DFT results

the reaction Hacac* → acac* + H* on Ru(0001), Hacac: acetylacetone (enol), acac: acetylacetonate by harmonic transition-state theory on optB88-vdW//rev-vdW-DF2 (remark: the same calculation in rev-vdW-DF2 missed its lab check on barriers) → lg(k_fwd/s⁻¹) at 200 °C 7.7, lg(k_fwd/s⁻¹) at 300 °C 8.7, lg(k_fwd/s⁻¹) at 400 °C 9.4, common logarithm of the rate constant of the back reaction in s⁻¹ per site, at 300 °C and unit coverages 3.1, log10 of the probability of reaction per surface impingement from the gas at 300 °C 0.0
the reaction SiN* → N* + Si* on Mo(110) by harmonic transition-state theory on RPBE//rev-vdW-DF2 → lg(k_fwd/s⁻¹) at 200 °C 10.2, lg(k_fwd/s⁻¹) at 300 °C 10.6, lg(k_fwd/s⁻¹) at 400 °C 11.0, common logarithm of the rate constant of the back reaction in s⁻¹ per site, at 300 °C and unit coverages 6.3
the reaction Al(N(CH3)2)Cl* → AlCl* + N(CH3)2* on Al/Sc-terminated Al3Sc(111) by harmonic transition-state theory on r²SCAN+rVV10//rev-vdW-DF2 (remark: the same calculation in rev-vdW-DF2 missed its lab check on barriers) → lg(k_fwd/s⁻¹) at 200 °C 5.8, lg(k_fwd/s⁻¹) at 300 °C 7.1, lg(k_fwd/s⁻¹) at 400 °C 8.1, common logarithm of the rate constant of the back reaction in s⁻¹ per site, at 300 °C and unit coverages 9.5
CH2N(a) → HCN(a) + H(a) on the Si-terminated (111) face of NiSi2 by harmonic transition-state theory on RPBE//rev-vdW-DF2 (remark: the barrier may be too low, as DFT didn't follow the whole path) → lg(k_fwd/s⁻¹) at 200 °C 0.3, lg(k_fwd/s⁻¹) at 300 °C 2.6, lg(k_fwd/s⁻¹) at 400 °C 4.2, common logarithm of the rate constant of the back reaction in s⁻¹ per site, at 300 °C and unit coverages 7.9
SiF2CH3* → CH3* + SiF2* step on ruthenium/silicon-terminated CsCl-type RuSi(110) by harmonic transition-state theory on rev-vdW-DF2 (remark: this method missed its lab check on barriers) → lg(k_fwd/s⁻¹) at 200 °C 2.1, lg(k_fwd/s⁻¹) at 300 °C 3.9, lg(k_fwd/s⁻¹) at 400 °C 5.2, common logarithm of the rate constant of the back reaction in s⁻¹ per site, at 300 °C and unit coverages 8.0
the reaction cyclo[CH(SiI)CHCHCHCH]* → (Cp)* + SiI* on Ni/Si-terminated NiSi(111) by harmonic transition-state theory on optB88-vdW//rev-vdW-DF2 (remark: the same calculation in rev-vdW-DF2 missed its lab check on barriers; the barrier may be too low, as DFT didn't follow the whole path) → lg(k_fwd/s⁻¹) at 200 °C 8.7, lg(k_fwd/s⁻¹) at 300 °C 9.7, lg(k_fwd/s⁻¹) at 400 °C 10.4, common logarithm of the rate constant of the back reaction in s⁻¹ per site, at 300 °C and unit coverages 2.1
the reaction CH2CHC(O)CHCHCHC* → CH2CHC(O)CHCCHC* + H* on Ni(111) by harmonic transition-state theory on RPBE//rev-vdW-DF2 (remark: close to its periodic image, so may depend on the cell's size) → lg(k_fwd/s⁻¹) at 200 °C 5.3, lg(k_fwd/s⁻¹) at 300 °C 6.7, lg(k_fwd/s⁻¹) at 400 °C 7.7
the reaction CNH2* → CNH* + H* on Rh(111) by harmonic transition-state theory on optB88-vdW//rev-vdW-DF2 (remark: the same calculation in rev-vdW-DF2 missed its lab check on barriers) → lg(k_fwd/s⁻¹) at 200 °C -0.9, lg(k_fwd/s⁻¹) at 300 °C 1.4, lg(k_fwd/s⁻¹) at 400 °C 3.0, common logarithm of the rate constant of the back reaction in s⁻¹ per site, at 300 °C and unit coverages 3.2
surface reaction SiHI2(ads) → SiI2(ads) + H(ads) on C49-TiSi2(021) with Si termination (lattice parameters a < c < b) by harmonic transition-state theory on RPBE//rev-vdW-DF2 (remark: the surface itself rearranges; a lower path, on which other bonds change too, may exist) → lg(k_fwd/s⁻¹) at 200 °C 12.6, lg(k_fwd/s⁻¹) at 300 °C 12.6, lg(k_fwd/s⁻¹) at 400 °C 12.7
fragmentation Ta(CH3OH)(CH3O)N(a) → Ta(CH3O)N(a) + CH3OH(a) on (10-11)-oriented ε-TaN with nitrogen termination by harmonic transition-state theory on optB88-vdW//rev-vdW-DF2 (remark: the same calculation in rev-vdW-DF2 missed its lab check on barriers; the barrier may be far too high, as the path may not begin at the reactant's lowest pose) → lg(k_fwd/s⁻¹) at 200 °C 6.7, lg(k_fwd/s⁻¹) at 300 °C 8.1, lg(k_fwd/s⁻¹) at 400 °C 9.0, common logarithm of the rate constant of the back reaction in s⁻¹ per site, at 300 °C and unit coverages 6.0
Al(C2H5)3I(a) → Al(C2H5)3(a) + I(a) on the Al-terminated (110) face of Al3Ta by harmonic transition-state theory on optB88-vdW//rev-vdW-DF2 (remark: the same calculation in rev-vdW-DF2 missed its lab check on barriers; only an estimate, as no saddle converged) → lg(k_fwd/s⁻¹) at 200 °C 9.7, lg(k_fwd/s⁻¹) at 300 °C 10.3, lg(k_fwd/s⁻¹) at 400 °C 10.7, common logarithm of the rate constant of the back reaction in s⁻¹ per site, at 300 °C and unit coverages 8.9
surface reaction CHCHCHCHCHCH* → CHCHCHCHCHC* + H* on the Al-terminated γ-TiAl(110) surface by harmonic transition-state theory on rev-vdW-DF2 (remark: this method missed its lab check on barriers) → lg(k_fwd/s⁻¹) at 200 °C 8.6, lg(k_fwd/s⁻¹) at 300 °C 9.4, lg(k_fwd/s⁻¹) at 400 °C 10.0, common logarithm of the rate constant of the back reaction in s⁻¹ per site, at 300 °C and unit coverages 3.4
surface reaction Al(N(CH3)2)2(ads) + CuI(ads) → Al(N(CH3)2)2I(ads) + Cu(ads) on θ-CuAl2(001) with Al termination by harmonic transition-state theory on RPBE//rev-vdW-DF2 → log10 of the forward rate constant in site⁻¹ s⁻¹ at 200 °C and unit coverages 4.6, log10 of the forward rate constant in site⁻¹ s⁻¹ at 300 °C and unit coverages 5.8, log10 of the forward rate constant in site⁻¹ s⁻¹ at 400 °C and unit coverages 6.7
the reaction SiH2CH3* → CH3* + SiH2* on Si-terminated hexagonal MoSi2(10-11) by harmonic transition-state theory on RPBE//rev-vdW-DF2 (remark: the barrier may be far too high, as the path may not begin at the reactant's lowest pose) → lg(k_fwd/s⁻¹) at 200 °C 2.8, lg(k_fwd/s⁻¹) at 300 °C 4.5, lg(k_fwd/s⁻¹) at 400 °C 5.6, common logarithm of the rate constant of the back reaction in s⁻¹ per site, at 300 °C and unit coverages 3.2
surface reaction C6H6(ads) + O(ads) → cyclo[CCHCHCHCHCH](ads) + OH(ads) on W(110) by harmonic transition-state theory on rev-vdW-DF2 (remark: this method missed its lab check on barriers) → log10 of the forward rate constant in site⁻¹ s⁻¹ at 200 °C and unit coverages -2.0, log10 of the forward rate constant in site⁻¹ s⁻¹ at 300 °C and unit coverages 0.6, log10 of the forward rate constant in site⁻¹ s⁻¹ at 400 °C and unit coverages 2.4, common logarithm of the rate constant of the back reaction in s⁻¹ per site, at 300 °C and unit coverages 11.3
surface reaction RhF5_ads → RhF4_ads + F_ads on RhAl(110), Al/Rh termination by harmonic transition-state theory on r²SCAN+rVV10//rev-vdW-DF2 (remark: the same calculation in rev-vdW-DF2 missed its lab check on barriers) → lg(k_fwd/s⁻¹) at 200 °C 11.7, lg(k_fwd/s⁻¹) at 300 °C 11.8, lg(k_fwd/s⁻¹) at 400 °C 12.0, common logarithm of the rate constant of the back reaction in s⁻¹ per site, at 300 °C and unit coverages -0.4